Simulation summary

r2SCAN run on low-density amorphous InGaZnO4 (5.53 g/cm³), Zn atom (neighbours O at 1.89, 2.16, 2.19 and 2.29 Å; H at 1.63 Å; nearest metal In at 2.92 Å; 1.63 Å from the defect) at interstitial H (charge -1; as H on metal; nearest metals Zn at 1.6 Å, In at 2.0 Å, Zn at 3.2 Å, Zn at 3.3 Å and In at 3.7 Å) (remark: such values missed their lab check; a learned potential made the glass; usually not the lowest form at this charge) finished: nuclear quadrupole coupling constant C_Q of ⁶⁷Zn = -25.2 MHz, EFG asymmetry parameter η = 0.77
DD-PBE0 on HSE06 geometries run on monoclinic ZrO2, F dopant on an O site (F(O)), charge 0, spin 1/2, on the O site with 3 Zr at a mean 2.09 Å, about C1 symmetry, nucleus: Zr with 7 O at 2.06 to 2.29 Å, 5.73 Å from the atom with the most spin finished: site spin magnetisation (Voronoi-cell integration) = 0.009 electrons
r2SCAN ΔSCF on r2SCAN+rVV10 geometries run on hydroxylated (-111) surface of monoclinic HfO2 with 2.3 terminal and 2.3 bridging OH groups per nm², F atom (bonded to Cl, and to Hf of the surface) of intact adsorbed ClF3, coverage 0.76 per nm² (remark: its lab check passed, but had no case like this; partly dissociated, with a bond stretched by over 18%; at best metastable, as a reacted form is lower; less sure, as electrons probably drifted into a level that the hole pulls down) finished: BE(F 1s) relative to E_vac of the surface prior to adsorption (single-line experimental calibration) = 690.91 eV
r2SCAN+rVV10 run on MeSO3H adsorbed on amorphous Si2N2O with 1.7 NH2, 3.4 OH and 3.4 NH per nm², coverage 0.85 per nm², intact (remark: one small patch, and a learned potential made the glass; the surface is metastable, as it has a lower form; at best metastable, as a reacted form is lower in r2SCAN+rVV10) finished: minimum H···O distance of the O–H···O hydrogen bonds donated by the adsorbate = 1.56 Å, largest S-O bond length change upon adsorption = -0.049 Å, largest O-H bond length change upon adsorption = 0.048 Å